Simulation summary

monoclinic Y₃Au₄Ga₂ (110) (No. 12) (8.2 Å thin film) was studied in HISS+SOC, where its work function equals 3.52 eV. trigonal Sc₂HfIr₂ (112̄0) (No. 164) (4.5 Å thin film) was studied in HSE06 hybrid DFT, where its work function equals 3.50 eV. Within DFT (PBEsol), a (100) slab of BaTiNiAs₂ (ca. 12 Å thick, outermost titanium exchanged for tantalum) is found to have a work function of 3.72 eV. tetragonal Nb₅CrMn₄ (110) (No. 123) (8.6 Å thin film) was studied in r2SCAN+rVV10, where its work function equals 4.59 eV. The (10-10) surface of MgScPd4Ga2 (R-3m) (5.1 Å film) was studied in HSE06 hybrid DFT, where its work function equals 3.92 eV. Within HSE12s+SOC, tetragonal WMoCr (100) (No. 129) (9.1 Å thin film) is found to have a work function of 3.86 eV. Within HSE06 hybrid DFT, hexagonal Zr₆AlAs₂ (101̄0) (No. 189) (6.3 Å thin film) is found to have a work function of 3.60 eV. tetragonal Mg₄Zr₅ (100) (No. 139) (18.8 Å thin film) was studied in HSE06 hybrid DFT, where its work function equals 3.24 eV. A (100) film of TiTaSi (about 11 Å thick (on the ordered crystal's own axes), with Hf for the outermost Ti) was studied in HSE06 hybrid DFT, where its work function equals 4.04 eV. Within r2SCAN meta-GGA, the (001) surface of FeCo4Ni8 (C2/m) (10.1 Å film) is found to have a work function of 4.29 eV. The (11-20) surface of IrRh2Pt (R-3m) (5.4 Å film) was studied in r2SCAN+SOC, where its work function equals 5.00 eV. The (101̄0) facet of hexagonal ruthenium monoboride (RuB) (No. 194) (12.3 Å thin film) was studied in r2SCAN meta-GGA, where its work function equals 5.10 eV. The (10-10) surface of Sc3MnAl3Si2 (P-62m) (11.4 Å film) was studied in DFT (PBEsol) (remark: not the ground state), where its work function equals 3.40 eV. The (10-10) surface of MgCuSb (P63mc) (11.2 Å film) was studied in r2SCAN meta-GGA, where its work function equals 4.43 eV. tetragonal ScPd₅Ag₂ (100) (No. 139) (9.9 Å thin film) was studied in HSE06 hybrid DFT, where its work function equals 4.51 eV. tetragonal TiVAl₂ (110) (No. 123) (7.7 Å thin film) was studied in DFT (PBEsol), where its work function equals 4.19 eV.